Simulation summary

SevenNet-0 (machine-learned potential) gives a (010) slab of scandium sesquisulfide (C2/c) (21.7 Å film) a surface energy γ of 0.5 J m-2. r2SCAN+rVV10 gives the (110) surface of Ta2Nb2Ru (I4/mmm) (6.8 Å film) a surface energy γ of 2.9 J m-2. vdW-DF3-opt1 predicts that the (100) surface of Pt4Cu3Al (C2/m) (9.9 Å film) (remark: doubtful: it includes the strain energy of another functional's geometry) has a surface energy γ of 2.1 J m-2. SCAN+rVV10 gives a (010) slab of α-niobium subcarbide (Pnma) (9.2 Å film) (remark: doubtful: it includes the strain energy of another functional's geometry) a surface energy γ of 3.4 J m-2. PET-MAD-S 1.6 (machine-learned potential) predicts that a (112̄0) slab of Sr₂BiI (R3̄m) (7.3 Å film) has a surface energy γ of 0.6 J m-2. optPBE-vdW gives the (10-10) surface of RuCoNi2 (R-3m) (5.1 Å film) (remark: doubtful: it includes the strain energy of another functional's geometry) a surface energy γ of 2.4 J m-2. r2SCAN predicts that the (100) surface of UPd2Ge2 (I4/mmm) (6.1 Å film) (remark: not the ground state; doubtful: it includes the strain energy of another functional's geometry) has a surface energy γ of 1.4 J m-2. HSE06 predicts that a (101̄0) slab of FeCo₅ (P6̄2m) (14.8 Å film) (remark: doubtful: it includes the strain energy of another functional's geometry) has a surface energy γ of 1.0 J m-2. HSE06 gives a (101̄0) slab of Y₃IrNi₂Al₃ (P6̄2m) (6.0 Å film) (remark: doubtful: it includes the strain energy of another functional's geometry) a surface energy γ of 1.5 J m-2. HSE06 gives a (110) slab of Ca₂AgIn (Fm3̄m) (7.9 Å film) (remark: doubtful: it includes the strain energy of another functional's geometry) a surface energy γ of 0.7 J m-2. PBEsol predicts that a (110) slab of Zr₂NbPd (P4/mmm) (4.7 Å film) has a surface energy γ of 1.8 J m-2. PET-OMat-S (machine-learned potential) gives a (112̄0) slab of Cs₄KH₅ (R3̄m) (6.5 Å film) a surface energy γ of 0.2 J m-2. r2SCAN gives a (001) slab of NbPtGe (Pnma) (11.2 Å film) a surface energy γ of 1.9 J m-2. r2SCAN gives a (100) slab of MoIr₈ (I4/mmm) (16.3 Å film) a surface energy γ of 3.2 J m-2. PBEsol gives the (010) surface of KCN6O2 (P-1) (12.1 Å film) a surface energy γ of 0.1 J m-2. HSE06 gives a (110) slab of Ni₃Sn₂Sb (Cmcm) (5.9 Å film) (remark: doubtful: it includes the strain energy of another functional's geometry) a surface energy γ of 1.2 J m-2. HSE06 predicts that the (11-20) surface of GaAl3P3As (P3m1) (9.7 Å film) has a surface energy γ of 0.8 J m-2. PET-OMat-S (machine-learned potential) gives a (110) slab of Co₃Zn (P4/mmm) (5.3 Å film) a surface energy γ of 2.1 J m-2. r2SCAN predicts that the (110) surface of Nb8Ge (Fmmm) (8.3 Å film) has a surface energy γ of 2.3 J m-2. PBEsol gives a (010) slab of Fe₅Si (Cmmm) (17.7 Å film) a surface energy γ of 3.1 J m-2. r2SCAN predicts that a (110) slab of RhPtGe (F4̄3m) (4.1 Å film) has a surface energy γ of 1.8 J m-2. PET-MAD-S 1.6 (machine-learned potential) gives the (111) surface of Sc6In2N (Fm-3m) (15.4 Å film) a surface energy γ of 1.3 J m-2. HSE06 gives a (010) slab of WMo₂Ge₆ (Immm) (16.4 Å film) (remark: doubtful: it includes the strain energy of another functional's geometry) a surface energy γ of 1.8 J m-2. r2SCAN gives a (110) slab of Ti₂CrCo (Fm3̄m) (4.2 Å film) (remark: doubtful) a surface energy γ of 1.9 J m-2.